First-principles data

- fluorinated MgO(111), with 13.1 bridging F per nm², surface F atom (bonded to 3 Mg, and to Al of the adsorbate; 0.2 Å above the adsorbate-free surface's top heavy atom) beside intact adsorbed AlCl3, coverage 1.09 per nm²: r2SCAN+rVV10 shortest bond length F-Mg 2.11 Å, longest bond length F-Mg 2.12 Å, bond length F-Al (to the adsorbate) 2.03 Å